Calculated properties

DFT-LDA predicts that Mg2 O1 Sc6 in Fm-3m ((001) biaxial strain, ε∥ = -3.6%, ε⊥ = 0) has a calculated band gap Eg of 0.00 eV.
HSE predicts that Ba2 Hf1 O8 Pb4 in I4/mmm (P = 6 GPa) has a calculated band gap Eg of 1.72 eV.
r²SCAN gives Fe5 Si7 in I4mm a calculated band gap Eg of 0.00 eV.
HSE gives alpha-Zn3P2 in P42/nmc (at 5 GPa) a calculated band gap Eg of 1.20 eV. Experimentally, Zn3P2 (tetragonal, P42/nmc) at ambient pressure has a band gap of 1.5 eV (direct).
HSE predicts that Co1 Na2 S2 in Ibam (remark: doubtful: it relaxed to a cell whose proportions differ from the given one's by over 8%) has a calculated band gap Eg of 2.22 eV.
HSE06+D3 gives Rn in Im-3m (at 1.5 GPa) a calculated band gap Eg of 5.80 eV.
rev-vdW-DF2 gives SeBr3 in Cm a calculated band gap Eg of 1.23 eV.
SG4 predicts that As3 Ge1 Ti2 in P-4m2 (in the Hf2GeAs3 lattice) has a calculated band gap Eg of 0.00 eV.
HISS gives Sn3HfSSe7 in Cm a calculated band gap Eg of 0.74 eV.
SOGGA gives Fe1 O3 Si1 in Pmma a calculated band gap Eg of 0.00 eV.
GGA-PBEsol predicts that BaAgNiAl5 in Imm2 has a calculated band gap Eg of 0.00 eV.
GGA-PBEsol predicts that Co4 Fe1 Ga2 Mn1 in R3m (biaxially strained by +2.4% in the (11-20) plane) has a calculated band gap Eg of 0.00 eV.